- non-crystalline TiSi2O6, one CO2 molecule, most favorable site in one cell, center to nearest glass atom 3.05 Å before insertion, shortest contact after insertion 3.04 Å for O–O, no thermal motion: r²SCAN+rVV10 (remark: a learned potential made the glass; for the intact gas, which may also react with the glass) rigid-host harmonic frequency ω of guest mode 7 (in descending order of frequency) 70 cm^-1, rigid-host harmonic frequency ω of guest mode 8 (in descending order of frequency) 50 cm^-1
- a shorted capacitor of wurtzite Al0.67Sc0.33N (0001) between Mo(110) electrodes, 8 cation planes thick, ordered alloy with zigzag chains of the rarer cation, bcc Mo strained to fit the film, single domain, with Si in place of all the outermost cations at its top interface, polarized toward the top interface: HSE06 band edges on the r²SCAN+rVV10 line-up (remark: this method missed its lab check) electron Schottky barrier height with polarization pointing away from the interface 1.37 eV, electron barrier Φ_e at the interface with positive bound polarization charge 2.39 eV, hole injection barrier at the electrode from which the polarization points away 2.92 eV, hole SBH at the interface on the head side of the polarization vector 1.90 eV